First-principles data

Rh2ZnB (Cmcm, orthorhombic) by PBEsol -> formation energy -0.5 eV/atom
Cd5S3Te2 (R3m, rhombohedral) by LDA (remark: doubtful: it includes the strain energy of another functional's geometry) -> formation energy -0.5 eV/atom
cubic potassium hexabromoiridate(IV) by r2SCAN -> formation energy -1.2 eV/atom
BaSrO2 (P-6m2) by r2SCAN+D3(BJ) (remark: doubtful: it includes the strain energy of another functional's geometry) -> formation energy -2.9 eV/atom
Ca3Pd (Pnma, orthorhombic) by TM (remark: doubtful: it includes the strain energy of another functional's geometry) -> formation energy -0.3 eV/atom
CoPt2Ni9 (P-3m1, trigonal) by PBEsol -> formation energy 0.0 eV/atom
Ba2Au4ZnGe3 (P-4m2, tetragonal) by mBEEF (remark: doubtful: it includes the strain energy of another functional's geometry) -> formation energy -0.6 eV/atom
Ti5Co4Al (P4/mmm, tetragonal) by PBEsol -> formation energy -0.4 eV/atom
K2HgTe2 (C2/m, monoclinic) by r2SCAN -> formation energy -0.9 eV/atom
vanadium diselenide (R3m, rhombohedral), freestanding sheet, 1 layer by LDA (remark: doubtful: it includes the strain energy of another functional's geometry) -> formation energy -0.7 eV/atom
MgCd4S3Te2 (I-4m2, tetragonal) by r2SCAN -> formation energy -0.8 eV/atom
SrAg5In (I-4m2, tetragonal) by PBEsol -> formation energy -0.2 eV/atom
HfCoGe (Pnma, orthorhombic) by r2SCAN -> formation energy -0.6 eV/atom
CdZn5Te6 (Cm, monoclinic) by WC (remark: doubtful: it includes the strain energy of another functional's geometry) -> formation energy -0.4 eV/atom
Au4Ag3In2 (C2/m, monoclinic) by r2SCAN -> formation energy -0.1 eV/atom
Cd2Hg3STe4 (Cm, monoclinic) by r2SCAN -> formation energy -0.3 eV/atom